Compound, Case, Method, Remark, ¹⁷O C_Q [MHz]
amorphous InGaZnO4 with a low mass density of 5.53 g cm⁻³, "O atom (bonded to 3 In; 3.33 Å from the defect) at interstitial H (charge +1; as a hydroxyl; nearest metals Ga at 2.3 Å, Ga at 2.3 Å, Zn at 2.5 Å, In at 2.9 Å and In at 3.0 Å)", LAK on r2SCAN geometries, such values missed their lab check; a learned potential made the glass; includes a lasting rearrangement of the glass, 3.88